First-principles data

Within r2SCAN+rVV10, the reaction MoO2(acac)2 → C10H13MoO6* + H* (by C-H scission; MoO2(acac)2 = bis(acetylacetonato)dioxomolybdenum) on bare Ru(0001) surface (1.57 nm² cell) (remark: a structure isn't fully relaxed) is found to have a Bader charge of the reacting Ru atom at the transition state of 0.05 e, a Bader charge of the reacting C atom at the transition state of -0.10 e and a Bader charge of the reacting H atom at the transition state of -0.02 e.